monoclinic zirconium oxide (space group P2_1/c, No. 14), Cl_O-F_i associate, charge +1, spin 1/2, on the O site with 3 Zr at a mean 2.09 Å, about C1 symmetry, nucleus: Cl with 1 O at 2.21 Å, 4 Zr at 2.47 to 2.92 Å and 1 F at 2.49 Å, part of the defect, 2.21 Å from the atom with the most spin / DD-PBE0 on HSE06 geometries (remark: this charge is never the stable one) / quadrupole coupling eQVzz/h of ³⁵Cl: -27.5 MHz / net spin on the atom (in its Voronoi cell): 0.248 electrons
4H-silicon carbide, Be_Si-Cl_C associate, 4H polytype, charge 0, spin 1/2, on the hexagonal site of C and the quasi-cubic site of Si, about C1 symmetry, nucleus: Cl with 3 Si at 2.21 to 2.50 Å and 1 Be at 2.23 Å, part of the defect, 2.5 Å from the atom with the most spin / HSE06 hybrid DFT (remark: the sign means little, as η is near 1) / quadrupole coupling eQVzz/h of ³⁵Cl: 17.3 MHz / field-gradient asymmetry η: 0.93